Calculated properties

Co2Ag3Ru (P3m1); PBEsol; net spin moment 0.55 μ_B/atom
MnSrSb2 (P4/nmm), (001)-plane biaxial strain: +1.5%; HSE06; net spin moment 0.00 μ_B/atom
Pd2V2GeSi (Pmc2_1), lattice parameters set to Ta2Pd2GeSi values; r2SCAN+D3(BJ)-ATM; net spin moment 0.58 μ_B/atom
Nb2FeLaO7Br (P4/mmm); PBEsol; net spin moment 0.35 μ_B/atom